First-principles data

Crystal & Symmetry & Case & Functional & Remark & Result \\
\hline
trirutile-type nickel tantalate & - & - & vdW-DF2 & - & calculated maximum gap around the Fermi energy 1.197 eV; calculated electronic gap between occupied and empty levels 1.197 eV \\
PtRb$_2$Te$_2$ & C2/m & Bi dopant on a Pt site, on 1 of 7 sublattice sites & DD-PBE0 & doubtful & calculated maximum gap around the Fermi energy 0.947 eV \\